Rh2P(110) [Fm-3m]/Ba3V2O8(01-12) [R-3m] junction / r2SCAN+rVV10 (remark: this method failed a lab check: work of separation) / separation work: 0.795 J/m^2
Cu(111) [Fm-3m]/SrCaGe(100) [Pnma] junction / r2SCAN+rVV10 (remark: this method failed a lab check: work of separation) / separation work: 1.18 J/m^2
Ti5Si4(001) [P4_12_12]/RuGe(100) [P2_13] junction / r2SCAN+rVV10 (remark: this method failed a lab check: work of separation) / separation work: 3.97 J/m^2
F-43m CdSe(111)A on R-3m Bi2Se3(0001) / r2SCAN+rVV10 / separation work: 0.378 J/m^2 / shortest interatomic distance across the interface: 3.01 Å
Fm-3m Co2FeSi(110) on Fm-3m Au(110) / r2SCAN+rVV10 / separation work: 3.00 J/m^2 / shortest interatomic distance across the interface: 2.56 Å / junction contact potential: -0.258 eV
Li3As(10-10) [P6_3/mmc]/BN(0001) [P6_3/mmc] junction, coincidence cell 2 / r2SCAN+rVV10 / separation work: 0.275 J/m^2 / shortest interatomic distance across the interface: 2.38 Å / interface dipole: 0.345 eV
DyNiSb(110) [F-43m]/KBr(100) [Fm-3m] junction / r2SCAN+rVV10 / separation work: 0.520 J/m^2 / shortest interatomic distance across the interface: 2.60 Å / interface dipole: 1.94 eV
CrB(010) [Cmcm]/CuGaO2(01-12) [R-3m] junction / r2SCAN+rVV10 (remark: this method failed a lab check: work of separation) / separation work: 2.31 J/m^2
TiAl3(001) [I4/mmm]/ThIr5(0001) [P6/mmm] junction / r2SCAN+rVV10 / separation work: 5.77 J/m^2 / shortest interatomic distance across the interface: 2.47 Å / junction contact potential: -1.16 eV
C2/m CoGe(100) on Fm-3m NiSi2(111) / r2SCAN+rVV10 / separation work: 2.50 J/m^2 / shortest interatomic distance across the interface: 2.21 Å / junction contact potential: 0.110 eV
WN(10-12) [P-6m2]/CuAlO2(10-10) [P6_3/mmc] junction / r2SCAN+rVV10 (remark: this method failed a lab check: work of separation) / separation work: 2.45 J/m^2
Ca3WO6(010) [P2_1/c]/SnO2(100) [P4_2/mnm] junction, coincidence cell 2 / r2SCAN+rVV10 / separation work: 2.14 J/m^2 / shortest interatomic distance across the interface: 2.01 Å / interface dipole: -2.38 eV
Fm-3m CsH(100) on Fd-3m Si(100), fit 2 / r2SCAN+rVV10 / separation work: 0.289 J/m^2 / shortest interatomic distance across the interface: 3.49 Å / interface dipole: -1.63 eV
GaP(110) [F-43m]/GdGaO3(100) [Pnma] junction, coincidence cell 2 / r2SCAN+rVV10 / separation work: 1.50 J/m^2 / shortest interatomic distance across the interface: 1.98 Å / interface dipole: 1.32 eV
I4/mmm In(001) on F-43m NiMnSb(100) / r2SCAN+rVV10 / separation work: 2.42 J/m^2 / shortest interatomic distance across the interface: 2.49 Å / junction contact potential: 0.194 eV
Ta(100) [Im-3m]/La2O3(0001) [P-3m1] junction / r2SCAN+rVV10 (remark: this method failed a lab check: work of separation) / separation work: 2.04 J/m^2